MnTh2N3 (Immm): theory against experiment

Density
- calculated, r2SCAN+rVV10: 10.85 g/cm³
- calculated, r²SCAN: 10.76 g/cm³
- calculated, GGA-PBEsol: 11.16 g/cm³
- experiment: 10.796 g/cm³ (U2CrN3 type, X-ray density, X-ray diffraction)